Calculated properties

[r2SCAN+U] FeGe₂O₄ (P4₁22): distance between the nearest germanium and oxygen atoms = 1.83 angstrom, distance between the nearest iron and oxygen atoms = 2.04 angstrom
[r2SCAN+rVV10] BrGd₂IO₂ (P4mm): 300 K effective density of valence-band states N_V = 1.4e+20 per cm³, valence-band separation E_v1 − E_v2 within the VBM spin channel = 0.49 eV, energy distance to the opposite-spin VBM = 0.09 eV